Q: What does r²SCAN give for La2Co2SnSi (P4mm, tetragonal)?
A: The shear modulus G is 33.7 GPa, the E is 84.9 GPa, the Poisson's ratio ν is 0.26, the mass density is 6.68 g cm⁻³, the K is 58.6 GPa and the A^U is 1.2.

Task: estimate the r2SCAN+U result for Na2CuCrF7 (Pnma).
Answer: shear modulus G 30.0 GPa, E 75.3 GPa, Poisson's ratio ν 0.26, mass density 3.58 g cm⁻³, K 51.6 GPa and A^U 0.23

Task: estimate the r²SCAN result for LaTa4Ge2 (Cmmm, orthorhombic).
Answer: shear modulus G 66.8 GPa, E 173 GPa, Poisson's ratio ν 0.29, mass density 12 g cm⁻³, K 137 GPa and A^U 1.0

Task: estimate the r²SCAN result for Ti6Al7 (R-3m, rhombohedral).
Answer: shear modulus G 97.1 GPa, E 227 GPa, Poisson's ratio ν 0.17, mass density 3.79 g cm⁻³, K 115 GPa and A^U 0.06